Simulation summary

r2SCAN ΔSCF on r2SCAN+rVV10 geometries run on O-precovered Ru(0001) (0.25 ML, hcp sites, 2×2), S atom (bonded to H and C, and to Ru of the surface; donating an H bond to O) of intact adsorbed MeSH, areal coverage of 0.99 per square nanometer (remark: its lab check passed, but had no case like this) finished: BE(S 2p3/2) relative to the Fermi edge with single-line experimental calibration = 163.44 eV
HSE06 ΔSCF on r2SCAN+rVV10 geometries run on bare zinc-blende ZnS(110), surface S atom (bonded to 3 Zn; level with the surface's top heavy atom; one of 6 alike) (remark: its lab check passed, but had no case like this) finished: S 2p3/2 core ionization energy (vacuum-level reference, calibrated using one measured peak) = 166.85 eV, binding energy offset of the sulfur 2p3/2 photoemission peak from the substrate's own peak = -0.21 eV
r2SCAN ΔSCF on r2SCAN+rVV10 geometries run on pristine molybdenum (110) substrate, S atom (bonded to 2 C, and to Mo of the surface) of intact adsorbed thiophene, areal coverage of 0.89 per square nanometer (remark: its lab check passed, but had no case like this; at best metastable, as a reacted form is lower) finished: BE(S 2p3/2) relative to the Fermi edge with single-line experimental calibration = 163.18 eV
PBEsol ΔSCF on r2SCAN+rVV10 geometries run on pristine copper (111) substrate, S atom (bonded to 2 C, and to Cu of the surface) of intact adsorbed thiophene, areal coverage of 1.14 per square nanometer (remark: its lab check passed, but had no case like this) finished: BE(S 2p3/2) relative to the Fermi edge with single-line experimental calibration = 164.19 eV
r2SCAN ΔSCF on r2SCAN+rVV10 geometries run on bare CoSi2(111), ending in a Si-Co-Si trilayer, S atom (bonded to H and C, and to Co of the surface) of intact adsorbed BuSH, coverage 0.91 per nm² (remark: its lab check passed, but had no case like this) finished: BE(S 2p3/2) relative to the Fermi edge with single-line experimental calibration = 163.51 eV
r2SCAN ΔSCF on r2SCAN+rVV10 geometries run on bare, unpassivated (10-10) AlN, S atom (in C2H5S; bonded to C, and to 2 Al of the surface) of reacted EtSH (split into C2H5S (on Al) and H (on N)), areal coverage of 1.08 per square nanometer (remark: its lab check passed, but had no case like this; other products may be lower) finished: S 2p3/2 binding energy (referenced to the vacuum level of the adsorbate-free surface, calibrated to one measured line) = 166.99 eV
PBEsol ΔSCF on r2SCAN+rVV10 geometries run on HfO2(-111) (monoclinic, hydroxylated, 2.3 terminal OH nm⁻² + 2.3 bridging OH nm⁻²), S atom (bonded to 2 H, and to Hf of the surface; donating an H bond to O) of intact adsorbed H2S, areal coverage of 0.76 per square nanometer (remark: its lab check passed, but had no case like this) finished: S 2p3/2 binding energy (referenced to the vacuum level of the adsorbate-free surface, calibrated to one measured line) = 168.34 eV
PBEsol ΔSCF on r2SCAN+rVV10 geometries run on bare, unpassivated (110) RuAl, S atom (bonded to H and C, and to 2 Ru of the surface) of intact adsorbed MeSH, areal coverage of 1.00 per square nanometer (remark: its lab check passed, but had no case like this; at best metastable, as a reacted form is lower) finished: BE(S 2p3/2) relative to the Fermi edge with single-line experimental calibration = 164.20 eV
RPBE ΔSCF on r2SCAN+rVV10 geometries run on gaseous methanesulfonic acid (MeSO3H), S atom (bonded to 3 O and C), isolated-molecule calculation finished: S 2p3/2 core ionization energy (vacuum-level reference, calibrated using one measured peak) = 174.53 eV, XPS chemical shift of S 2p3/2 vs. S bonded to 2 H in H2S(g) = 4.33 eV
PBEsol ΔSCF on r2SCAN+rVV10 geometries run on dried amorphous SiO2 surface with strained, exposed Si and a free OH density of 1.4 nm⁻², S atom (bonded to 3 O and C) of intact adsorbed MeSO3H, areal coverage of 0.69 per square nanometer (remark: its lab check passed, but had no case like this; one small patch, and a learned potential made the glass; the surface is metastable, as it has a lower form; at best metastable, as a reacted form is lower) finished: S 2p3/2 binding energy (referenced to the vacuum level of the adsorbate-free surface, calibrated to one measured line) = 175.35 eV
PBEsol ΔSCF on r2SCAN+rVV10 geometries run on hydroxylated wurtzite ZnO(0001), with 5.6 bridging OH per nm², S atom (in C2H5S; bonded to C, and to Zn of the surface; accepting an H bond from O) of reacted EtSH (split into C2H5S (on Zn) and H (on O)), coverage 0.92 per nm² (remark: its lab check passed, but had no case like this; the slab has an unscreened polarization field; the slab's own field lowers the top's lines by roughly 0.2 eV against the substrate's; other products may be lower) finished: S 2p3/2 binding energy (referenced to the vacuum level of the adsorbate-free surface, calibrated to one measured line) = 165.15 eV
r2SCAN ΔSCF on r2SCAN+rVV10 geometries run on ZrO2(-111) (monoclinic, hydroxylated, bridging OH at 4.5 nm⁻²), S atom (in SH; bonded to H, and to 2 Zr of the surface; accepting an H bond from O) of reacted H2S (split into SH (on Zr) and H (on O)), areal coverage of 0.75 per square nanometer (remark: its lab check passed, but had no case like this; other products may be lower) finished: S 2p3/2 binding energy (referenced to the vacuum level of the adsorbate-free surface, calibrated to one measured line) = 166.47 eV